## Si vacancy near the pseudomorphic Si0.5Ge0.5/Si(001) interface, 7.5 Å into the Si from interface 1, at a site bonded to 4 Si
HISS results
remark: one site in one model; the same calculation in HSE06 missed its lab check
defect effective U parameter centered on charge state +1: 0.26 eV
defect effective U parameter centered on charge state 0: 0.43 eV
defect effective U parameter centered on charge state -1: 0.32 eV

## interstitial O in a non-crystalline In-Ga-Zn mixed oxide (In:Ga:Zn = 5:1:6 by moles of metal), at a site where it rests at charge 0 as a peroxide ion, with O bonded to Ga at 1.88 Å, In at 2.37 Å, and O bonded to Zn at 2.01 Å, Zn at 2.12 Å, In at 2.36 Å
HSE06 results
remark: a learned potential made the glass; not checked against measurements, and a related check on crystals missed; a single hole may be bound too weakly; one site in one model; includes a lasting rearrangement of the glass
effective correlation energy U_eff: 0.13 eV

## interstitial O near the interface of amorphous Al2O3 on amorphous In3GaZn2O8, 2.7 Å into the amorphous In3GaZn2O8 from interface 1, bonded to 1 In + 1 O + 1 Zn at charge +1, bonded to 2 Ga + 1 In at charge -2
HSE06 results
remark: one site in one model; the defect moves or rebonds away from this site; not converged with the cell's size; this method missed its lab check
defect effective U parameter centered on charge state -1: -1.38 eV

## C at an interstitial site near the interface of nitrided SiO2 on 4H-SiC(11-20), 0.9 Å into the amorphous SiO2 from interface 2, bonded to 1 N at charge +2, bonded to 1 H + 1 O + 2 Si at charge -2
HISS results
remark: one site in one model; the same calculation in HSE06 missed its lab check
defect effective U parameter centered on charge state +1: -0.09 eV

## interstitial H near the interface of SiO2 on the polar faces of GaN, 4.8 Å into the GaN from interface 2, the N face, (000-1), of GaN against SiO2, bonded to 1 N at charge +1, bonded to 3 Ga at charge -1
r2SCAN results
remark: one site in one model; the same calculation in HSE06 missed its lab check
defect effective U parameter centered on charge state 0: -1.55 eV

## H_i near the interface between amorphous Al2O3 and β-Ga2O3(-201), 4.7 Å into the amorphous Al2O3 from interface 1, bonded to 1 O at charge +1, bonded to 2 Al at charge -1
TASK results
remark: one site in one model; its depth differs with its charge; the same calculation in HSE06 missed its lab check
defect effective U parameter centered on charge state 0: -3.47 eV

## O interstitial (O_i) near the interface, o-Hf0.5Zr0.5O2(100) on a-SiO2, 0.8 Å into the amorphous SiO2 from interface 2, bonded to 1 O + 1 Si at charge +2, bonded to 1 Hf + 2 Si at charge -2
HSE06 results
remark: one site in one model; not converged with the cell's size; this method missed its lab check
defect effective U parameter centered on charge state -1: -1.13 eV

## interstitial O in a non-crystalline In-Ga-Zn mixed oxide (In:Ga:Zn = 2:1:1 by moles of metal), at a site where it rests at charge 0 as a peroxide ion, with O bonded to In at 2.12 Å, In at 2.22 Å, and O bonded to Zn at 2.01 Å, In at 2.16 Å
HSE06 (relaxed in HSE06) results
remark: a learned potential made the glass; not checked against measurements, and a related check on crystals missed; one site in one model
effective correlation energy U_eff: -0.83 eV

## N vacancy near the Si3N4/Al0.25Ga0.75N interface, polar faces of Al0.25Ga0.75N, 5.0 Å into the amorphous Si3N4 from interface 1, the metal face, (0001), of Al0.25Ga0.75N against Si3N4, at a site bonded to 3 Si
HISS results
remark: one site in one model; includes a wider rearrangement of the stack; the carrier is trapped on other atoms nearby; its rebonding leaves an atom further out short of a bond; the same calculation in HSE06 missed its lab check
defect effective U parameter centered on charge state +2: -0.25 eV

## hafnium on the aluminum site near the interface of a-HfO2 on a-Al2O3, 1.1 Å into the amorphous Al2O3 from interface 1, at a site bonded to 5 O
HISS results
remark: one site in one model; not converged with the cell's size; the same calculation in HSE06 missed its lab check
defect effective U parameter centered on charge state 0: -0.57 eV

## near-interface indium dangling bond (backed by two arsenic atoms and one oxygen atom) in a stack of Al2O3 on indium-terminated InAs(001), 0.5 Å into the InAs from interface 2, the lower cation-terminated (001) face of InAs against Al2O3
HSE06 results
remark: one site in one model; a nearby site is lower; a lower state of another sort isn't counted; a charge may be bound only by the small cell; this method failed its lab check on Si and SiC
defect effective U parameter centered on charge state 0: 0.23 eV

## interstitial H near the interfaces of the ZrO2/SiO2/Si(001) structure, 0.4 Å into the amorphous ZrO2 from interface 2, the first interface of SiO2 with ZrO2, bonded to 1 O at charge +1, bonded to 2 Zr at charge -1
HISS results
remark: one site in one model; includes a wider rearrangement of the stack; the H stays a proton, with its electrons on the stack's own atoms; its depth differs with its charge; the same calculation in HSE06 missed its lab check
defect effective U parameter centered on charge state 0: -2.22 eV